Formula	Space group	Case	Method	Remark	Result
V₂BC	Amm2	-	DFT-PBEsol	-	lowest optical-branch frequency at the BZ center (negative for an imaginary mode) 272.7 1/cm
SrMg₇O₈	P3m1	-	MACE-MPA-0+D3(BJ) (machine-learned potential)	-	lowest optical-branch frequency at the BZ center (negative for an imaginary mode) 104.3 1/cm
Hg₅Se₃Te₂	Imm2	-	DFT-PBEsol	-	lowest optical-branch frequency at the BZ center (negative for an imaginary mode) 17.85 1/cm
Cd2SnPbPSb3	P1	-	DFT (LDA)	-	lowest optical-branch frequency at the BZ center (negative for an imaginary mode) 34.97 1/cm
rock-salt sodium fluoride	-	-1.5% biaxial strain in the (111) plane	DFT-PBEsol	doubtful	lowest optical-branch frequency at the BZ center (negative for an imaginary mode) 258.6 1/cm
NbPt₂	Immm	+3% uniaxial strain along [010], other dimensions held	DFT-r2SCAN	-	lowest optical-branch frequency at the BZ center (negative for an imaginary mode) 93.75 1/cm
B20 PtAl	-	+1.6% biaxial strain in the (111) plane	EAM (force field)	-	lowest optical-branch frequency at the BZ center (negative for an imaginary mode) 42.06 1/cm
KAgPCl₆	C2	-	PET-MAD-S 1.6 (machine-learned potential)	-	lowest optical-branch frequency at the BZ center (negative for an imaginary mode) 22.22 1/cm
Rb₄H₄TeSSe₂	Cm	-	DFT-r2SCAN	-	lowest optical-branch frequency at the BZ center (negative for an imaginary mode) 28.23 1/cm; average high-frequency dielectric constant 2.887; static refractive index n(0) averaged over directions 1.699
Cd₂Hg₂SeS₃	C2	-	Stillinger-Weber (force field)	-	lowest optical-branch frequency at the BZ center (negative for an imaginary mode) 84.01 1/cm
LiRh₂Ga	Fm3̄m	on the lattice of LiRh2Al	DFT-HSE06	-	lowest optical-branch frequency at the BZ center (negative for an imaginary mode) 192.2 1/cm
silicon disulfide (SiS₂)	P3₂21	at 1.5 GPa	r²SCAN+D3(BJ)-ATM	-	lowest optical-branch frequency at the BZ center (negative for an imaginary mode) 73.16 1/cm; average high-frequency dielectric constant 5.653; static refractive index n(0) averaged over directions 2.378; ne − no 0.128